Formula, System, Theory, Remark, Result
gaseous Ir(C2H5)Cl2, -, ωB97M-V//ωB97X-D3(BJ), "a species has a lower, rearranged form; strong spin-orbit coupling is left out", E(singlet) − E(triplet) 2.0 kJ mol⁻¹
gaseous MoO2, -, PW6B95-D3(BJ)//ωB97X-D3(BJ), "the singlet is spin-contaminated, so the true gap may be twice this", E(singlet) − E(triplet) 22.8 kJ mol⁻¹
gaseous MoH3Cp, -, r2SCAN-D4//ωB97X-D3(BJ), -, E(singlet) − E(triplet) 15.9 kJ mol⁻¹
gaseous RhHCl4, -, ωB97M-V//ωB97X-D3(BJ), "the singlet is spin-contaminated, so the true gap may be twice this; a species has a lower, rearranged form", E(singlet) − E(triplet) 5.3 kJ mol⁻¹
gaseous Ir(SiH2Cl)Cl2, -, ωB97M-V//ωB97X-D3(BJ), "the singlet is spin-contaminated, so the true gap may be twice this; strong spin-orbit coupling is left out", E(singlet) − E(triplet) 21.5 kJ mol⁻¹
gaseous Mo(SiH3)Br3, -, r2SCAN-D4//ωB97X-D3(BJ), "the singlet is spin-contaminated, so the true gap may be twice this", E(singlet) − E(triplet) 38.1 kJ mol⁻¹
gaseous Mo(SiH3O)2Cl2, -, PW6B95-D3(BJ)//ωB97X-D3(BJ), "the singlet is spin-contaminated, so the true gap may be twice this", E(singlet) − E(triplet) 31.8 kJ mol⁻¹
gaseous Ni(N(CH3)2)Cp, -, r2SCAN-D4//ωB97X-D3(BJ), "the singlet is spin-contaminated, so the true gap may be twice this", E(singlet) − E(triplet) 28.3 kJ mol⁻¹
gaseous Mo(acac)2(OH)2, acac: acetylacetonate, ωB97M-V//ωB97X-V, "the singlet is spin-contaminated, so the true gap may be twice this", E(singlet) − E(triplet) 36.9 kJ mol⁻¹
gaseous W(NH2O)(OH)Cl2, -, r2SCAN-D4//ωB97X-D3(BJ), "the singlet is spin-contaminated, so the true gap may be twice this; strong spin-orbit coupling is left out", E(singlet) − E(triplet) 33.8 kJ mol⁻¹
gaseous Mo(SiH3O)(OH)Cl2, -, PW6B95-D3(BJ)//ωB97X-D3(BJ), "the singlet is spin-contaminated, so the true gap may be twice this", E(singlet) − E(triplet) 31.7 kJ mol⁻¹
gaseous RhCl(CO), -, r2SCAN-D4//ωB97X-D3(BJ), "the singlet is spin-contaminated, so the true gap may be twice this", E(singlet) − E(triplet) 25.5 kJ mol⁻¹
gaseous W(SiH3O)2Cl2, -, PW6B95-D3(BJ)//ωB97X-D3(BJ), strong spin-orbit coupling is left out, E(singlet) − E(triplet) 3.8 kJ mol⁻¹
gaseous Ir(EtCp)(CO), -, r2SCAN-D4//ωB97X-D3(BJ), "the singlet is spin-contaminated, so the true gap may be twice this; strong spin-orbit coupling is left out", E(singlet) − E(triplet) 9.1 kJ mol⁻¹
gaseous IrI3, -, ωB97M-V//PBE0-D3(BJ), a ground state's spin is unsure, ES − ET 2.1 kJ mol⁻¹; energy of the quintet relative to the triplet 21.4 kJ/mol
gaseous Ni(HCOO)Cl, -, PBE0-D3(BJ)//ωB97X-D3(BJ), "the singlet is spin-contaminated, so the true gap may be twice this", E(singlet) − E(triplet) 42.9 kJ mol⁻¹
gaseous Ir(CH3)Cl2, -, r2SCAN-D4//ωB97X-D3(BJ), "the singlet is spin-contaminated, so the true gap may be twice this; strong spin-orbit coupling is left out", E(singlet) − E(triplet) 31.0 kJ mol⁻¹
gaseous Ru(SiH3)Cl3, -, r2SCAN-D4//ωB97X-D3(BJ), "a species has a lower, rearranged form", E(singlet) − E(triplet) 7.6 kJ mol⁻¹
gaseous RhF5, -, PW6B95-D3(BJ)//ωB97X-D3(BJ), "the singlet is spin-contaminated, so the true gap may be twice this", E(singlet) − E(triplet) 23.0 kJ mol⁻¹
gaseous MoBr4, -, PW6B95-D3(BJ)//ωB97X-D3(BJ), "the singlet is spin-contaminated, so the true gap may be twice this", E(singlet) − E(triplet) 31.6 kJ mol⁻¹
gaseous Ru(cymene), cymene: p-cymene, PBE0-D3(BJ)//ωB97X-V, "the singlet is spin-contaminated, so the true gap may be twice this", E(singlet) − E(triplet) 31.7 kJ mol⁻¹
gaseous Co(N(CH3)2)(CO)3, -, r2SCAN-D4//ωB97X-D3(BJ), a ground state's spin is unsure, E(singlet) − E(triplet) -15.7 kJ mol⁻¹
gaseous Mo(HCOO)(OH)Cl2, -, r2SCAN-D4//ωB97X-D3(BJ), "the singlet is spin-contaminated, so the true gap may be twice this", E(singlet) − E(triplet) 43.1 kJ mol⁻¹
gaseous MoOI2, -, PBE0-D3(BJ)//ωB97X-D3(BJ), "the singlet is spin-contaminated, so the true gap may be twice this", E(singlet) − E(triplet) 28.3 kJ mol⁻¹
gaseous CoOCp(CO), -, PBE0-D3(BJ)//ωB97X-D3(BJ), "the singlet is spin-contaminated, so the true gap may be twice this; a species has a lower, rearranged form", E(singlet) − E(triplet) 25.6 kJ mol⁻¹
gaseous W(CH3O)(OH)Cl2, -, PW6B95-D3(BJ)//ωB97X-D3(BJ), strong spin-orbit coupling is left out, E(singlet) − E(triplet) 12.6 kJ mol⁻¹
gaseous RhO(acac), acac: acetylacetonate, r2SCAN-D4//ωB97X-D3(BJ), "the singlet is spin-contaminated, so the true gap may be twice this", E(singlet) − E(triplet) 22.5 kJ mol⁻¹